Computed values

- Sr2NiScPO3 (P4/nmm, tetragonal), neutral vacant O site (Vac_O): r2SCAN change of the net moment by a vacancy 0.78 μB
- silver metaborate (AgBO2) (Cc, monoclinic), neutral vacant O site (Vac_O): r2SCAN change of the net moment by a vacancy 0.00 μB
- potassium scandium oxide (K5ScO4) (Pmmn, orthorhombic), neutral vacant O site (Vac_O): r2SCAN change of the net moment by a vacancy 0.00 μB
- DyAsO4 (I41/amd), neutral O vacancy: r2SCAN (remark: 4f moments left out) change of the net moment by a vacancy 0.00 μB
- strontium ruthenium oxide (Sr2Ru3O8) (C2/m, monoclinic), neutral vacant O site (Vac_O): r2SCAN change of the net moment by a vacancy 0.00 μB
- Hf7ZrO16 (I-4m2), neutral O vacancy: r2SCAN change of the net moment by a vacancy 0.00 μB
- CuGaTeS (Cc, monoclinic), neutral vacant Cu site (Vac_Cu): r2SCAN change of the net moment by a vacancy 0.00 μB
- AgInGeSe4 (I-4), neutral Se vacancy: HSE06 change of the net moment by a vacancy 0.00 μB
- uranium zirconium carbide (UZrC2) (R-3m, rhombohedral), neutral vacant C site (Vac_C): LDA change of the net moment by a vacancy 0.00 μB
- Ca2PtN2 (I4/mmm), neutral N vacancy: r2SCAN change of the net moment by a vacancy 2.96 μB
- copper gallium sulfide (Cu2GaS3) (Cc, monoclinic), neutral vacant Cu site (Vac_Cu): r2SCAN change of the net moment by a vacancy 0.00 μB
- scandium indium sulfide (ScIn3S6) (R3, rhombohedral), neutral vacant S site (Vac_S): r2SCAN change of the net moment by a vacancy 0.00 μB